First-principles data

Calculations on Pd15Sn4Te (P4/mmm, No. 123) with r2SCAN meta-GGA yield a closest Pd–Pd contact distance of 2.81 Å, a closest Pd–Sn contact distance of 2.81 Å and a closest Pd–Te contact distance of 2.84 Å. Calculations on Cd2F9K3Pb (P-3m1, No. 164) with r2SCAN meta-GGA yield a mean atoms-in-molecules (AIM) basin volume for K of 21.4 Å3, a mean atoms-in-molecules (AIM) basin volume for Pb of 22.7 Å3, a mean atoms-in-molecules (AIM) basin volume for Cd of 13.9 Å3 and a mean atoms-in-molecules (AIM) basin volume for F of 17.0 Å3.